Simulation summary

compound  system  functional  remark  O 1s core-level binding energy shift relative to the O average in the defect-free film [eV]
low-density amorphous InGaZnO4 (5.53 g/cm³)  O atom (neighbours Ga at 1.82 Å (which has 4 O), In at 2.16 Å (6 O), In at 2.28 Å (4 O); 2.71 Å from the defect) at interstitial H (charge -1; as H on metal; nearest metals In at 1.7 Å, Ga at 2.9 Å, In at 2.9 Å, Ga at 3.4 Å and Ga at 3.5 Å)  r2SCAN ΔSCF  not checked against measurements; a learned potential made the glass; usually not the lowest form at this charge; includes a lasting rearrangement of the glass; without the cell's charged background, about 0.2 eV higher per unit of positive charge  -0.63